Computed values

Within r²SCAN, Ca2MgIr4Ge3 (P-4m2, #115) is found to have a nearest neighbours (Ir–Ge) of 2.44 Å, a nearest neighbours (Mg–Ir) of 2.56 Å and a nearest neighbours (Ca–Ir) of 3.17 Å. Within r²SCAN, Pd2CuBi (Fm-3m, #225) is found to have an elastic constant (C11) of 133 GPa, an elastic constant (C12) of 126 GPa and an elastic constant (C44) of 31.0 GPa.